| compound | symmetry | functional | result |
|---|---|---|---|
| Ba1 Cu1 La1 Se3 | Cmcm | HSE06 | minimum optical phonon frequency ω_min at the Γ point (imaginary modes negative) 43.70 cm^-1 |
| ZrNbCSi | P-3m1 | r2SCAN | basal-plane ρe-ph at 300 K 31.99 μΩ-cm; ρc (phonon-limited, 300 K) 40.17 μΩ-cm; λep 0.470; electron mean free path λ (300 K) 5.310 nm |